Calculated properties

HSE06 predicts that Rb2TmInI6 (R-3, #148) (remark: 4f levels left out) has a calculated min. direct gap of 3.26 eV, a bandgap calculated with spin–orbit coupling (SOC) of 3.13 eV and a calculated smallest direct gap including spin–orbit coupling (SOC) of 3.14 eV.
HSE06 predicts that PaMo5O16 (P2) has a calculated min. direct gap of 1.81 eV.
HSE06 predicts that FrMo(SO4)2 (P-3) has a calculated min. direct gap of 4.74 eV.
r²SCAN+rVV10 predicts that C4H6EuN3O7 (P3_221, #154) has a calculated min. direct gap of 0.58 eV.